Computed values

1. HfZrO4 (space group Pc), La on Zr's site, polar orthorhombic phase, Hf and Zr in alternate (001) planes, charge +1, spin 1, about C1 symmetry, nucleus: O with 1 O at 2.08 Å, 2 Hf at 2.20 to 2.31 Å and 2 Zr at 2.22 to 2.27 Å, 6.4 Å from the atom with the most spin: PBEsol on HSE06 geometries (remark: a lower, rearranged state exists; the defect's images may have set the spin's place) a_iso(¹⁷O) -24.0 MHz, anisotropic ¹⁷O hyperfine coupling constant b (A∥ = a + 2b) -27.8 MHz, electric quadrupole interaction constant eQV_zz/h of O-17 -5.24 MHz, atomic spin population (Voronoi partitioning) 0.353 electrons
2. reaction Ir(C2H4)2(acac)(g) + 23/2 N2O(g) → Ir(s) + 2 C2H4(g) + 5 CO2(g) + 23/2 N2(g) + 7/2 H2O(g), acac: acetylacetonate: rev-vdW-DF2 (remark: this method missed its lab check, putting depositions too far uphill) electronic contribution to the reaction energy -26.96 eV, ΔrG at 200 °C, pi = 1 bar for every gas -34.44 eV, ΔrG at 300 °C, pi = 1 bar for every gas -35.85 eV, ΔrG at 400 °C, pi = 1 bar for every gas -37.28 eV
3. the aqueous half-reaction [Pd(OH)2(H2O)4]²⁺ + 2 H⁺ + 2 e⁻ ⇌ [Pd(H2O)4]²⁺ + 2 H2O: ωB97M-V/SMD//B3LYP-D4 with no outer waters (remark: this method missed its lab check; the method's mean absolute error on like measurements is 0.49 V) standard reduction potential vs. SHE 1.93 V
4. Sn-doped rutile TiO2 (1 Sn replacing Ti in 16 formula units), stress-free, space group Cm, the ideal rutile cell's axes a ≤ b: DFT-PBEsol (remark: not checked against measurements; functionals disagree on whether it's polar; the cell is polar, so this may be a frozen ferroelectric's response; undoped rutile TiO2 comes out much too soft; includes local shifts around the defects) P_ion (formal charges) 4.7 μC cm⁻²
5. pristine Pt(111), reaction Mo(cht)(CO)3 → C10H7MoO3* + H* (by C-H scission; Mo(cht)(CO)3 = tricarbonyl(cycloheptatriene)molybdenum), 1.07 nm² of surface per supercell: r2SCAN+rVV10 (remark: crowded by its periodic images; its electronic state is in doubt) dTS(C–H) of the bond cleaved in the reaction 1.61 Å, lower limit of the transition-state imaginary frequency 802 1/cm, ZPE correction to ETS (reference: separated reactants) -0.22 eV
6. isolated Ta atom on substrate-free 1H-MoTe2 single layer with a through-thickness Te divacancy, one Te atom missing from each face at the same lateral site: HSE06+rVV10 on r2SCAN+rVV10 geometries (remark: not checked against measurements; leaving the opening costs more) out-of-plane migration barrier through the layer from the landing site 0.99 eV
7. Langmuir–Hinshelwood step AlCl(a) + H(a) → Al(a) + HCl(a) on the (0001) face of Ru: rev-vdW-DF2 (remark: this method puts whole depositions too far uphill) reaction energy at infinite separation of the adsorbed species 2.10 eV
8. amorphous Ga-Zn oxide (Ga:Zn = 5:1), O atom (bonded to 2 Ga and 1 Zn; 3.69 Å from the defect) at an O vacancy holding one H (charge -1; as H on metal; the missing O was bonded to 3 Ga; nearest metals Ga at 1.5 Å, Ga at 1.7 Å, Ga at 1.9 Å, Ga at 3.3 Å and Ga at 3.5 Å): DFT-r2SCAN (remark: such values missed their lab check; a learned potential made the glass; metals trap two of the electrons, and in HSE06 such forms are almost never as stable as charge +1) oxygen-17 quadrupolar coupling C_Q 5.97 MHz, quadrupole asymmetry parameter η 0.25
9. bare hexagonal La2O3(0001), surface O atom (bonded to 3 La, and to Si of the adsorbate; 0.5 Å above the adsorbate-free surface's top heavy atom) beside the adsorbed product of the step SiMe3(NMe2) → SiMe3* + NMe2*, coverage 0.83 per nm²: PBEsol ΔSCF on r2SCAN+rVV10 geometries (remark: its lab check passed, but had no case like this; the product may have lower forms; a little less sure, as it converged slowly) O 1s core-level binding energy (CLBE, from the surface's pre-adsorption vacuum level, aligned to one measured peak) 535.24 eV
10. the reaction cyclo[C(O)CH2CHCHCHCHCHCH]* + O* → cyclo[C(O)CHCHCHCHCHCHCH]* + OH* on Cu(111): rev-vdW-DF2 (remark: not checked against measurements) reaction energy at infinite separation of the adsorbed species -0.39 eV
11. gaseous HfMeCl, name: chloro(methyl)hafnium: PBE0-D3(BJ)//ωB97X-D3(BJ) singlet–triplet splitting ΔEST (triplet minus singlet, no ZPE) 0.29 eV
12. dissociation of adsorbed RuF5 into RuF4* and F* on Al-terminated RuAl(100): r2SCAN+rVV10//rev-vdW-DF2 (remark: the same calculation in rev-vdW-DF2 missed its lab check; it probably has a faster way to split) energy barrier for the surface reaction from the adsorbed initial state 0.72 eV, transition-state energy referenced to the vapor-phase reactant -8.49 eV